DFT results

La$_{3}$N$_{2}$ (010) surface [C2/m] by r²SCAN+rVV10 => WF 2.8 eV
NiV$_{23}$Sc$_{4}$Ge$_{24}$ [C2] by DFT-PBEsol => K$_{0}$ 156 GPa
Ge$_{3}$As$_{2}$Te$_{6}$ [R-3m] by HSE06+D3 => calculated band-gap energy 0.1 eV
barium tungstate (101) surface [P2$_{1}$/c] by DFT-r2SCAN (remark: perhaps lowered by a distortion) => surface formation energy 0.6 J/m^2
Zr$_{2}$SiAsSe$_{2}$ [P-4m2] by r²SCAN+rVV10 => crystallographic density D$_{x}$ 6.47 g/cc, energy relative to the most stable decomposition products 38 meV/atom, cohesive energy (E$_{coh}$) 5.43 eV/atom, total density of states (TDOS) at E$_{F}$ 0.32 per eV per atom
CdGaSbTe [R3m], interstitial Cu by a hydrogen-like model (on r²SCAN+rVV10's band mass) (remark: a hydrogen-like estimate) => position of the defect's donor level below E$_{CBM}$ 0.00 eV, distance of the deepest charge transition level from the closer band edge 0.00 eV
Mg7Au2In [C2/m] by DFT-r2SCAN => net spin moment 0.0 Bohr magnetons per atom
Ni$_{2}$SbTe [P-6m2] by r²SCAN+rVV10 => calculated band-gap energy 0.0 eV
CH2 [Pnma] by r²SCAN+rVV10 => formation energy from the elements -0.2 eV/atom
Bi$_{4}$PtPd$_{3}$ (11-1) surface [Cm] by DFT-r2SCAN => surface formation energy 0.6 J/m^2
AlGa$_{3}$Ti$_{5}$ [P6$_{3}$/mcm] by DFT-r2SCAN => calculated band-gap energy 0.0 eV
Ti$_{3}$Se$_{4}$ (11-20) surface [P6$_{3}$/m], slab: large by RPBE => hydrogen adsorption energy calculated with the RPBE functional -0.54 eV, nitrogen adsorption energy calculated with the RPBE functional -1.23 eV, RPBE adsorption energy of H relative to that of N 0.69 eV
Pd$_{4}$Ca$_{3}$As$_{4}$ (100) surface [Immm] by DFT-r2SCAN => surface formation energy 0.9 J/m^2
Ti$_{3}$Mg$_{2}$O$_{8}$ [P6$_{3}$mc] by DFT-HSE06 => calculated direct gap E$_{g}$^dir 4.53 eV
MnNiF$_{6}$ [R-3] by r²SCAN+U => crystallographic density D$_{x}$ 4.12 g/cc, energy relative to the most stable decomposition products -75 meV/atom
ScRbO$_{2}$ [R-3m] by DFT-HSE06 => calculated direct gap E$_{g}$^dir 5.33 eV, calculated E$_{g}$^SOC 4.92 eV
Hf$_{2}$Ge (332) surface [I4/mcm] by DFT-r2SCAN => surface formation energy 2.1 J/m^2
Bi$_{2}$Sb$_{2}$Te$_{3}$Se$_{3}$ [R3m] by r²SCAN+rVV10 => mean atomic volume 31 Å³ per atom
Nb$_{3}$CaO$_{6}$ [Immm] by DFT-HSE06 (remark: the magnetic order is undecided) => maximum on-site magnetic moment 0.20 μB, saturation magnetic polarisation J$_{s}$ 0.00 T
Bi6WO12 [R-3] by DFT-HSE06 => calculated band-gap energy 3.4 eV
InRbO [C2/m] by G0W0 with spin-orbit coupling => calculated band-gap energy 1.8 eV
Pd$_{2}$YP$_{2}$ [I4/mmm] by DFT-r2SCAN => crystallographic density D$_{x}$ 7.34 g/cc, energy relative to the most stable decomposition products 48 meV/atom, cohesive energy (E$_{coh}$) 4.84 eV/atom, total density of states (TDOS) at E$_{F}$ 0.24 per eV per atom
CsPbPS4 [Pnma] by DFT-r2SCAN => crystallographic density D$_{x}$ 4.10 g/cc, energy relative to the most stable decomposition products -49 meV/atom, cohesive energy (E$_{coh}$) 3.52 eV/atom
scheelite-type strontium molybdate [I4$_{1}$/a] by r²SCAN+rVV10 => calculated band-gap energy 4.1 eV